antipolar Pbca phase of HfO₂ with Sr substituted on 3.12% of the cation sites and 1.56% of the O sites vacant for charge compensation, epitaxially strained to the (111) plane of the polar phase at -1% biaxial strain, in its own lowest-energy orientation, single Hf₃₁SrO₆₃ SQS | r²SCAN+rVV10 | ECN of Sr 6.2 | average bond length lav of Sr 2.440 Å | ECN of Hf 6.7 | average bond length lav of Hf 2.125 Å | ECN of O 3.4 | average bond length lav of O 2.125 Å